Simulation summary

Q: What does r2SCAN+rVV10 give for a free-standing (001) film of 6 cation layers cut from monoclinic (P21/c) HfO2 (2×1 cell, bare, doped with 2 Dy for Hf and 1 O vacancy per 53 Å² cell, dopants in the middle layers) (remark: not checked against measurements)?
A: The solution energy (taking up bixbyite Dy2O3 and giving off monoclinic HfO2) is 0.826 eV per Dy and the magnitude of the change on doping in the vacuum-level step is 0.48 eV.